Calculated properties

DFT-r2SCAN gives chalcopyrite CuGaTe2 (I-42d) an electronic dielectric permittivity εel (r2SCAN meta-GGA) of 11.68. When it is measured, the electronic permittivity is 8 (298 K, from refractive index squared).

DFT-r2SCAN gives RbCuHfTe3 (P21/m) a formation energy per atom of -0.9 eV atom⁻¹.